Simulation summary

At the GGA-PBEsol level, a neutral Zr antisite on the La site in La2ZrPd9 [P4/mmm, tetragonal] (24-atom cell) shows a density of states within about 0.4 eV of the Fermi level of 0.180 states/eV per atom.

At the r2SCAN+SOC level, a neutral Mg monovacancy in MgZr3Rh4 [R-3m, rhombohedral] (32-atom cell) shows a density of states within about 0.4 eV of the Fermi level of 0.670 states/eV per atom.

At the rMS-RPBEl level, Ti5Al3 [Fmmm, orthorhombic] shows a density of states within about 0.4 eV of the Fermi level of 1.068 states/eV per atom.

At the r2SCAN meta-GGA level, a neutral Ge-on-Te antisite (next to 2 Ag, 1 Ge and 3 Sn) in Ag2Sn3GeTe6 [P-1] (36-atom cell) shows a density of states within about 0.4 eV of the Fermi level of 0.340 states/eV per atom.

At the OFR2 level, La substituting for Sr in Sr2CoMoO6 [I4/m, tetragonal] (1 in 6) (remark: not the ground state) shows a density of states within about 0.4 eV of the Fermi level of 0.194 states/eV per atom, a spin polarisation near the Fermi level of -76.62 %, a net spin moment of the cell of 8 μB and a largest spin moment on one atom of 2.491 μB.

At the HSE06 hybrid DFT level, W2Pd [P4/nmm, tetragonal] shows a density of states within about 0.4 eV of the Fermi level of 0.656 states/eV per atom.

According to vdW-DF-cx, Fe substituting for Mn in Na2MnSnO4 [P2/m, monoclinic] (1 in 4) has a density of states within about 0.4 eV of the Fermi level of 0.194 states/eV per atom, a spin polarisation near the Fermi level of -1.66 %, a net spin moment of the cell of 18.91 μB and a largest spin moment on one atom of 4.483 μB.

According to BEEF-vdW, Hf substituting for vanadium (site 3 of 5) in V11Ru [C2/m, monoclinic] (1 in 22) has a density of states within about 0.4 eV of the Fermi level of 1.340 states/eV per atom.